Calculated properties

YZnSi (I4_1md); GGA-PBEsol; intrinsic resistivity at 300 K: 25.5 μΩ cm
CuAsSe (P-3m1); GGA-PBEsol; intrinsic resistivity at 300 K: 47.9 μΩ cm
VNbCSn (P-6m2); GGA-PBEsol; intrinsic resistivity at 300 K: 19.3 μΩ cm
Hf4GaAlN2 (P-6m2); GGA-PBEsol; intrinsic resistivity at 300 K: 22.3 μΩ cm